| Formula | Symmetry | Method | Result |
|---|---|---|---|
| Sc6MgTe2 | P-62m | r2SCAN | ΔHf -0.55 eV/atom |
| K3SnAs3 | Cm | r2SCAN+rVV10 | imaginary part of the interband dielectric function at 0.5 eV 5.8; imaginary part of the interband dielectric function at 0.75 eV 1.9; imaginary part of the interband dielectric function at 1 eV 1.4; imaginary part of the interband dielectric function at 1.25 eV 0.94; imaginary part of the interband dielectric function at 1.5 eV 1.4; imaginary part of the interband dielectric function at 2 eV 2.8 |
| tetragonal Ti₂NbFe | P4/mmm | r2SCAN | unscreened free-carrier plasma energy ħω_p 4.64 eV; smallest eigenvalue of the unscreened plasma frequency tensor 3.62 eV; energy of the lowest plasmon mode 10.13 eV; Q_LSP (−ε′/ε″) at 633 nm 0.16; solar absorptance αs (opaque) 38 %; daylight transmission at 10 nm thickness 19 % |
| rhombohedral La₂Zn₁₇ | R3̄m | r2SCAN | modulus of elasticity in shear 59.7 GPa; Young modulus 146 GPa; ν 0.22; volumetric mass density 7.46 g cm⁻³; incompressibility K 87.6 GPa; universal anisotropy index A^U 0.03 |
| tetragonal BaCu₄As₃ | P4/mmm | r2SCAN | bulk resistivity times mean free path along the axis where the product is largest 25.7 ×10⁻¹⁶ Ω m² |
| Sc3AlN2 | P63/mmc | r2SCAN | bulk resistivity times mean free path along the axis where the product is largest 93.0 ×10⁻¹⁶ Ω m² |
| orthorhombic Ti₅VGa₆ | Immm | r2SCAN | Ti 3d projected DOS at the Fermi level (states/eV per Ti atom) 0.76; V 3d projected DOS at the Fermi level (states/eV per V atom) 0.78; Ga 4s projected DOS at the Fermi level (states/eV per Ga atom) 0.011; Ga 4p projected DOS at the Fermi level (states/eV per Ga atom) 0.11 |
| orthorhombic CaSc₂Se₄ | Cmcm | r2SCAN | modulus of elasticity in shear 34.9 GPa; Young modulus 88.8 GPa; ν 0.27; volumetric mass density 4.44 g cm⁻³; incompressibility K 65.0 GPa; universal anisotropy index A^U 0.28 |